Simulation summary

formula & space group & case & method & result \\
\hline
magnesium cadmium zinc telluride MgCd$_3$Zn$_2$Te$_6$ & P3m1, no. 156 & As$_\text{Te}$ (site 6 of 6), substituted fraction x = 1/18 & DFT-PBEsol & lattice constant a 4.439 Å; lattice constant c 22.13 Å; mean distance from the doped site to its 4 nearest neighbours 2.535 Å; change in volume per atom -1.539 % \\
CsCl-type GdAg & - & - & WC & density of states within about 0.4 eV of the Fermi level 1.902 states/eV per atom; spin polarisation near the Fermi level -46.33 %; largest spin moment on one atom 6.996 μB \\